{"formula": "adsorbate-free Mo(110) against non-crystalline Si₃N₄ with 4.3 NH₂ and 4.3 NH per square nanometre", "case": "initial uptake of bis(tert-butylimido)bis(dimethylamido)molybdenum after the inhibitor pyridine (100 Pa; a full layer wherever it stays), precursor pressure of 10 Pa", "xc": "transition-state theory on r²SCAN+rVV10 (no better than guessing on published processes)", "remark": "this method missed its lab check on sticking probabilities; first steps on ideal surfaces, not a film's selectivity; one patch of a glass that a learned potential made; the slab has a lower form; this approach missed its lab check on selectivity; uptake on Mo(110) may be too low", "log10 of the Mo(110)/Si₃N₄ uptake rate ratio at 150 °C": -51.1, "log10 of the Mo(110)/Si₃N₄ uptake rate ratio at 250 °C": -41.8, "log10 of the Mo(110)/Si₃N₄ uptake rate ratio at 350 °C": -35.4}